DFT results

the study of doping limits (r²SCAN, against HSE06's band edges) run on monoclinic ordered Sr0.2Ca0.8O [C2/m, No. 12] finished: p-type doping limit relative to the valence band maximum = 0.07 eV, n-type doping limit (E_CBM − EF) = 0.02 eV
the study of doping limits (r²SCAN+rVV10, against HSE06's band edges) run on rhombohedral TlYTe2 [R-3m, No. 166] finished: p-type doping limit relative to the valence band maximum = -1.04 eV, n-type doping limit (E_CBM − EF) = 0.36 eV
the study of doping limits (r²SCAN, against HSE06's band edges) run on orthorhombic BaGa2Se4 [Cccm, No. 66] finished: p-type doping limit relative to the valence band maximum = 0.11 eV, n-type doping limit (E_CBM − EF) = -0.06 eV
the study of doping limits (r²SCAN+rVV10, against HSE06's band edges) run on tetragonal RbCuO [I4/mmm, No. 139] finished: p-type doping limit relative to the valence band maximum = -0.69 eV, n-type doping limit (E_CBM − EF) = -0.14 eV